First-principles data

Within rev-vdW-DF2, the band of the symmetric C-H stretch of CH3 bonded to Ga (2 modes per cell) at the reacting site after the step O-SiMe3* + GaMe3 → O-GaMe2* + SiMe4 (earlier: SiMe3(NMe2) binds at O-H and loses NMe2 as HNMe2) on α-cristobalite SiO2(101) with 4.9 single silanols per nm² (1.6 nm² cell) (remark: the product may have lower forms) is found to have a bond length averaged over the stretching bonds of 1.100 Å.